r2SCAN gives a (210)-oriented NbGe surface in P2$_1$3 a work function of 4.41 eV.